## La2Zn4SnGe3 [P-4m2]
r2SCAN results
Bader volume averaged over La sites: 23.5 Å3
Bader volume averaged over Zn sites: 16.3 Å3
Bader volume averaged over Sn sites: 25.0 Å3
Bader volume averaged over Ge sites: 23.6 Å3

## HfZr3Si2 [Fmm2]
r2SCAN results
Bader volume averaged over Hf sites: 19.6 Å3
Bader volume averaged over Zr sites: 17.5 Å3
Bader volume averaged over Si sites: 21.4 Å3

## LaMg3Pd2 [P6/mmm]
r2SCAN results
Bader volume averaged over La sites: 25.7 Å3
Bader volume averaged over Mg sites: 8.7 Å3
Bader volume averaged over Pd sites: 38.1 Å3

## Ca3Ga2Zn2 [Pbcm]
r2SCAN results
Bader volume averaged over Ca sites: 15.8 Å3
Bader volume averaged over Zn sites: 25.0 Å3
Bader volume averaged over Ga sites: 33.2 Å3

## C8H8Cd2N16 [P2_1/c]
r2SCAN+rVV10 results
Bader volume averaged over Cd sites: 15.7 Å3
Bader volume averaged over C sites: 7.1 Å3
Bader volume averaged over N sites: 14.0 Å3
Bader volume averaged over H sites: 4.8 Å3

## Hg3CrO5 [Pca21]
r2SCAN+U results
Bader volume averaged over Hg sites: 22.0 Å3
Bader volume averaged over Cr sites: 6.9 Å3
Bader volume averaged over O sites: 13.8 Å3

## MgCr2SnSe6 [R3]
r2SCAN results
Bader volume averaged over Mg sites: 6.0 Å3
Bader volume averaged over Cr sites: 11.1 Å3
Bader volume averaged over Sn sites: 17.2 Å3
Bader volume averaged over Se sites: 29.4 Å3

## Al2Au5Cu5 [C2/m]
r2SCAN results
Bader volume averaged over Cu sites: 12.1 Å3
Bader volume averaged over Au sites: 20.0 Å3
Bader volume averaged over Al sites: 6.9 Å3